compound	case	method	remark	result
Mo(110) surface with a 1/2 ML (2×1) oxygen overlayer in threefold sites	N atom (in C6H18N3Ti; bonded to 2 C and Ti, and to Mo of the surface) of the adsorbed product of the step Ti(NMe2)4 → Ti(NMe2)3* + NMe2*, areal coverage of 0.89 per square nanometer	r2SCAN+rVV10	the product may have lower forms	shortest bond length N-C 1.47 Å; longest bond length N-C 1.48 Å; bond length N-Ti 2.08 Å; bond length N-Mo (to the surface) 2.35 Å; height above the adsorbate-free surface's top heavy atom 1.4 Å
clean Ru(0001)	N atom (bonded to 2 C, and to Ru of the surface) of intact adsorbed imidazole, areal coverage of 0.99 per square nanometer	r2SCAN+rVV10	-	shortest bond length N-C 1.37 Å; longest bond length N-C 1.42 Å; bond length N-Ru (to the surface) 2.14 Å; height above the adsorbate-free surface's top heavy atom 2.2 Å
clean Si(100)-p(2×2) surface with asymmetric dimers	N atom (in C9H24HfN3; bonded to 2 C and Hf, and to Si of the surface) of the adsorbed product of the step Hf(NEtMe)4 → Hf(NEtMe)3* + NEtMe*, areal coverage of 0.85 per square nanometer	r2SCAN+rVV10	the product may have lower forms	shortest bond length N-C 1.48 Å; longest bond length N-C 1.49 Å; bond length N-Hf 2.25 Å; bond length N-Si (to the surface) 1.87 Å; height above the adsorbate-free surface's top heavy atom 1.3 Å
amorphous SiO2 with 4.1 OH groups/nm²	N atom (in C7H11HfN; bonded to 2 C and Hf; accepting an H bond from O) of the adsorbed product of the step O-H* + O-Hf(C5H5)(NMe2)2* → (O)2Hf(C5H5)(NMe2)* + HNMe2 (earlier: HfCp(NMe2)3 binds at O-H and loses NMe2 as HNMe2), areal coverage of 0.69 per square nanometer	r2SCAN+rVV10	one small patch, and a learned potential made the glass; the surface is metastable, as it has a lower form; the product may have lower forms	shortest bond length N-C 1.46 Å; longest bond length N-C 1.47 Å; bond length N-Hf 2.07 Å; hydrogen-bond length from H to its acceptor (accepted from O) 1.81 Å; height above the adsorbate-free surface's top heavy atom 1.4 Å
bare W(110)	N atom (in C6H18N3Ti; bonded to 2 C and Ti, and to W of the surface; one of 2 alike) of the adsorbed product of the step Ti(NMe2)4 → Ti(NMe2)3* + NMe2*, coverage 0.88 per nm²	r2SCAN+rVV10	the product may have lower forms	shortest bond length N-C 1.47 Å; longest bond length N-C 1.48 Å; bond length N-Ti 2.13 Å; bond length N-W (to the surface) 2.20 Å; height above the adsorbate-free surface's top heavy atom 2.4 Å
hydroxylated monoclinic HfO2 (-111) facet with 2.3 terminal OH and 2.3 μ-OH groups per nm²	N atom (in C9H17HfN2O3; bonded to 2 C and Hf, and to Hf of the surface; one of 2 alike) of the adsorbed product of the step O-Hf(C5H5)(NMe2)2* + O3 → O-Hf(NMe2)2(C5H5O3)* (earlier: HfCp(NMe2)3 binds at O-H and loses NMe2 as HNMe2), areal coverage of 0.76 per square nanometer	r2SCAN+rVV10	the product may have lower forms	shortest bond length N-C 1.47 Å; longest bond length N-C 1.48 Å; bond length N-Hf 2.20 Å; bond length N-Hf (to the surface) 2.36 Å; height above the adsorbate-free surface's top heavy atom 0.6 Å
bare NiSi(010), in the setting Pnma, whose b is the shortest axis	N atom (bonded to 2 C and Si, and to Si of the surface) of intact adsorbed SiH(NMe2)3, coverage 0.89 per nm²	r2SCAN+rVV10	the thin slab distorts; the surface is metastable, as it has a lower form; at best metastable, as a reacted form is lower	shortest bond length N-C 1.48 Å; longest bond length N-C 1.49 Å; bond length N-Si 1.95 Å; bond length N-Si (to the surface) 1.92 Å; height above the adsorbate-free surface's top heavy atom 2.0 Å
bare GaN(10-10)	N atom (in C2H6N; bonded to 2 C, and to 2 Ga of the surface) of the adsorbed product of the step Hf(NMe2)4 → Hf(NMe2)3* + NMe2*, coverage 1.01 per nm²	r2SCAN+rVV10	the product may have lower forms	shortest bond length N-C 1.46 Å; longest bond length N-C 1.47 Å; shortest bond length N-Ga (to the surface) 2.15 Å; longest bond length N-Ga (to the surface) 2.17 Å; height above the adsorbate-free surface's top heavy atom 1.6 Å